Formula  Symmetry  Method  Remark  Result
Ti4C2SbP  P-6m2  PET-OMAD-S (machine-learned potential)  -  VRH shear modulus G 98.38 GPa; VRH Young's modulus 246.1 GPa; single-crystal elastic constant C11 265.6 GPa; single-crystal elastic constant C12 109.8 GPa; single-crystal elastic constant C13 105.3 GPa; single-crystal elastic constant C33 312.8 GPa
MgLa4Ga  P4/mmm, tetragonal  PET-MAD-S 1.6 (machine-learned potential)  -  VRH shear modulus G 10.85 GPa; VRH Young's modulus 28.96 GPa; single-crystal elastic constant C11 48.44 GPa; single-crystal elastic constant C12 37.12 GPa; single-crystal elastic constant C13 28.04 GPa; single-crystal elastic constant C33 25.00 GPa
Ag3AlGa2Se6  C2  SevenNet-0 (machine-learned potential)  -  VRH shear modulus G 13.37 GPa; VRH Young's modulus 36.62 GPa; highest Γ-point phonon frequency of the simulation cell 309.9 cm⁻¹; AgAlSe2–AgGaSe2 mixing energy (P-4m2 endmembers as reference) 1.530 meV/atom; ν_VRH 0.369; polycrystalline P-wave velocity 3.522 km/s
KAgTiF6  P312, trigonal  DFT (PBEsol)  -  VRH shear modulus G 7.97 GPa; VRH Young's modulus 21.42 GPa; single-crystal elastic constant C11 48.48 GPa; single-crystal elastic constant C12 34.86 GPa; single-crystal elastic constant C13 14.32 GPa
Pb4SnSTe4  R3m, rhombohedral  PET-OMAD-S (machine-learned potential)  -  VRH shear modulus G 20.85 GPa; VRH Young's modulus 53.73 GPa; single-crystal elastic constant C11 70.35 GPa; single-crystal elastic constant C12 21.52 GPa; single-crystal elastic constant C13 36.09 GPa; single-crystal elastic constant C33 53.40 GPa
RuRh2Pt  P4/mmm, tetragonal  MACE-MPA-0 (machine-learned potential)  -  VRH shear modulus G 141.5 GPa; VRH Young's modulus 365.3 GPa; single-crystal elastic constant C11 521.7 GPa; single-crystal elastic constant C12 141.8 GPa; single-crystal elastic constant C13 219.1 GPa; single-crystal elastic constant C33 420.3 GPa
Ba2BiSbO2Te3  Cm, monoclinic  MACE-MPA-0 (machine-learned potential)  -  VRH shear modulus G 18.29 GPa; VRH Young's modulus 45.53 GPa; highest Γ-point phonon frequency of the simulation cell 560.3 cm⁻¹; Ba2Bi2O2Te3–Ba2Sb2O2Te3 mixing energy (C2/m endmembers as reference) -1.964 meV/atom; ν_VRH 0.245; polycrystalline P-wave velocity 2.980 km/s
TiIrCuGa  F-43m  MACE-MPA-0 (machine-learned potential)  -  VRH shear modulus G 25.88 GPa; VRH Young's modulus 74.12 GPa; single-crystal elastic constant C11 183.6 GPa; single-crystal elastic constant C12 180.7 GPa; single-crystal elastic constant C44 79.26 GPa; ν_VRH 0.432
Ta2AuAl  P4/mmm, tetragonal  PET-OMat-S (machine-learned potential)  -  VRH shear modulus G 67.46 GPa; VRH Young's modulus 178.5 GPa; single-crystal elastic constant C11 297.4 GPa; single-crystal elastic constant C12 67.36 GPa; single-crystal elastic constant C13 143.2 GPa; single-crystal elastic constant C33 210.2 GPa
La2Ag6AlGa3  P-6m2, hexagonal  PET-OMat-S (machine-learned potential)  -  VRH shear modulus G 26.62 GPa; VRH Young's modulus 70.93 GPa; single-crystal elastic constant C11 99.91 GPa; single-crystal elastic constant C12 55.86 GPa; single-crystal elastic constant C13 53.83 GPa; single-crystal elastic constant C33 108.8 GPa
BaRuF6  R-3m, rhombohedral  DFT (PBEsol)  -  VRH shear modulus G 18.31 GPa; VRH Young's modulus 49.46 GPa; single-crystal elastic constant C11 82.25 GPa; single-crystal elastic constant C12 44.08 GPa; single-crystal elastic constant C13 34.51 GPa; single-crystal elastic constant C33 106.0 GPa
SrPbO3  R-3, rhombohedral  SevenNet-0 (machine-learned potential)  -  VRH shear modulus G 35.20 GPa; VRH Young's modulus 93.87 GPa; single-crystal elastic constant C11 157.5 GPa; single-crystal elastic constant C12 87.16 GPa; single-crystal elastic constant C13 61.17 GPa; single-crystal elastic constant C33 124.9 GPa
Mg2PtSn  P4/mmm, tetragonal  PET-MAD-S 1.6 (machine-learned potential)  -  VRH shear modulus G 18.48 GPa; VRH Young's modulus 50.39 GPa; single-crystal elastic constant C11 85.00 GPa; single-crystal elastic constant C12 53.38 GPa; single-crystal elastic constant C13 48.79 GPa; single-crystal elastic constant C33 81.14 GPa
Pd3Mg2In  P-3m1, trigonal  PET-OMAD-S (machine-learned potential)  -  VRH shear modulus G 21.45 GPa; VRH Young's modulus 60.38 GPa; highest Γ-point phonon frequency of the simulation cell 265.2 cm⁻¹; PdIn–PdMg mixing energy (Pm-3m endmembers as reference) -40.96 meV/atom; ν_VRH 0.408; polycrystalline P-wave velocity 4.069 km/s
Fe4SiGe3  Im-3m, cubic  vdW-DF2  -  VRH shear modulus G 27.34 GPa; VRH Young's modulus 77.24 GPa; highest Γ-point phonon frequency of the simulation cell 266.0 cm⁻¹; FeSi–FeGe mixing energy (Pm-3m endmembers as reference) 33.61 meV/atom; ν_VRH 0.413; polycrystalline P-wave velocity 4.896 km/s
Pb2Ge3Si3  Amm2, orthorhombic  SevenNet-0 (machine-learned potential)  doubtful: it relaxed to a cell whose proportions differ from the given one's by over 8%  VRH shear modulus G 11.85 GPa; VRH Young's modulus 33.04 GPa; highest Γ-point phonon frequency of the simulation cell 341.0 cm⁻¹; ν_VRH 0.394; polycrystalline P-wave velocity 3.513 km/s; shear sound speed (polycrystalline) 1.470 km/s
Ca2PtO4  Cmmm, orthorhombic  MACE-MPA-0 (machine-learned potential)  -  VRH shear modulus G 47.82 GPa; VRH Young's modulus 123.1 GPa; ν_VRH 0.287; polycrystalline P-wave velocity 5.393 km/s; shear sound speed (polycrystalline) 2.945 km/s; Θ_D (elastic) 400.1 K
Cd2SnSiAs4  I-4, tetragonal  DFT-LDA  -  VRH shear modulus G 29.21 GPa; VRH Young's modulus 76.48 GPa; highest Γ-point phonon frequency of the simulation cell 376.6 cm⁻¹; CdSiAs2–CdSnAs2 mixing energy (I-42d endmembers as reference) 2.874 meV/atom; ν_VRH 0.309; polycrystalline P-wave velocity 4.354 km/s
ZrAuIn  P-6m2, hexagonal  DFT (PBEsol)  -  VRH shear modulus G 58.23 GPa; VRH Young's modulus 151.5 GPa; single-crystal elastic constant C11 235.4 GPa; single-crystal elastic constant C12 115.2 GPa; single-crystal elastic constant C13 70.72 GPa; single-crystal elastic constant C33 180.9 GPa
Hf3CN2  Immm, orthorhombic  PET-OMat-S (machine-learned potential)  -  VRH shear modulus G 158.4 GPa; VRH Young's modulus 391.8 GPa; ν_VRH 0.236; polycrystalline P-wave velocity 5.873 km/s; shear sound speed (polycrystalline) 3.451 km/s; Θ_D (elastic) 497.8 K
MgZnSi  P-62m  PET-OMAD-S (machine-learned potential)  -  VRH shear modulus G 30.66 GPa; VRH Young's modulus 80.51 GPa; single-crystal elastic constant C11 118.4 GPa; single-crystal elastic constant C12 47.66 GPa; single-crystal elastic constant C13 50.50 GPa; single-crystal elastic constant C33 112.4 GPa
HfTaNb  I4mm, tetragonal  PET-OMat-S (machine-learned potential)  -  VRH shear modulus G 34.00 GPa; VRH Young's modulus 93.94 GPa; single-crystal elastic constant C11 198.3 GPa; single-crystal elastic constant C12 87.28 GPa; single-crystal elastic constant C13 104.5 GPa; single-crystal elastic constant C33 201.1 GPa
CaYRh2  P4/mmm, tetragonal  PET-OMat-S (machine-learned potential)  -  VRH shear modulus G 35.80 GPa; VRH Young's modulus 93.32 GPa; single-crystal elastic constant C11 144.2 GPa; single-crystal elastic constant C12 51.69 GPa; single-crystal elastic constant C13 46.10 GPa; single-crystal elastic constant C33 135.9 GPa
In2GaAuO6  P-1, triclinic  MACE-MPA-0 (machine-learned potential)  -  VRH shear modulus G 55.90 GPa; VRH Young's modulus 148.3 GPa; ν_VRH 0.326; polycrystalline P-wave velocity 5.160 km/s; shear sound speed (polycrystalline) 2.619 km/s; Θ_D (elastic) 381.0 K